crystal, space group, system, theory, remark, surface energy γ [J/m2], experimental value
PtMgTeO₆(022̄1) surface, P321, -, DFT-r2SCAN, may be polar, 1.55, -
Hg₂Li(112̄1) surface, P6₂22, -, DFT-r2SCAN, -, 0.46, -
HgCd2Te2Se, Cmc21, (310) surface, r²SCAN+rVV10, -, 0.32, -
ScCa₂Sr₆O₉(101̄1) surface, P3̄1m, -, DFT-r2SCAN, -, 0.71, -
VPdB₅P₆O₂₆(001) surface, P2, -, DFT-r2SCAN, -, 1.09, -
SiO2, Cc, (11-3) surface, DFT-r2SCAN, may be polar, 1.81, "SiO2 (amorphous, fused silica): mean surface energy = 0.3 J/m² (approximate, solid-vapour)"
B2 MoTa(211) surface, -, -, DFT-r2SCAN, -, 3.22, -
Sn₂Zn₂As₃P(001) surface, C2, -, r²SCAN+rVV10, -, 0.81, -